According to r²SCAN, the (110) AgCu3 surface (P4/mmm) (film thickness 5.7 Å) has a vacuum work function of 4.56 eV.
According to PBEsol, Cd substituting for Fe (next to 8 Fe) in Fe3Si (Fm-3m) (site fraction 1/24) (remark: doubtful) has a net magnetic moment of the simulation cell (spin only) of 32.51 Bohr magnetons.
According to r2SCAN+D3(BJ)-ATM, a neutral Sc vacancy (next to 4 Hf, 4 Mg and 4 Sc) in Mg3Sc4Hf (P4/mmm) (32 atoms per supercell) has a density of states N(E) averaged over approximately E_F ± 0.4 eV of 0.999 states/eV per atom.
According to mBJ, BaCaAs2 (P-6m2) has a computed widest DOS gap near the Fermi level E_F of 0.630 eV and a computed HOMO-LUMO gap of 0.630 eV.
At the PET-OMat-S (machine-learned potential) level, ordered KHgAs0.5Sb0.5 (P3m1) shows an average volume per atom of 34.1 Å3/atom.
At the SevenNet-l3i5 (machine-learned potential) level, the (10-10) ScOsGe surface (P-62m) (film thickness 12.0 Å) shows a γ_surf of 1.49 J m-2.
At the r²SCAN level, a neutral O interstitial in SrAl (Cmcm) (32-atom cell, Al-rich) shows a defect formation enthalpy ΔH_f of -5.28 eV.
At the HSEsol level, Ba3Os2RuRh3P6 (F222) shows a computed E_g of 0.00 eV.
According to OFR2, HfBi2 (P4/nmm) has an average volume per atom of 26.3 Å3/atom.
At the optB86b-vdW level, Nb4CuSi (P4/mcc) shows a density of states N(E) averaged over approximately E_F ± 0.4 eV of 0.898 states/eV per atom.
According to PBEsol, CaBiO3 (R-3) has an elastic constant C44 of 55.55 GPa, a ν_H of 0.292, a longitudinal acoustic velocity (polycrystalline average) of 5.279 km s⁻¹, a speed of sound (shear waves, polycrystal) of 2.861 km s⁻¹ and a θ_D from the mean sound velocity of 385.3 K.
At the optB88-vdW level, the (10-10) surface of PdRhSe3 (R-3) (5.5 Å film) shows a vacuum work function of 5.38 eV.